- ordered Zn0.25Hg0.75Te0.25Se0.75 in Cm, monoclinic: DFT (PBEsol) formation energy from the elements -0.26 eV/atom
- Sr2PtAl in R3m: DFT (PBEsol) formation energy from the elements -0.61 eV/atom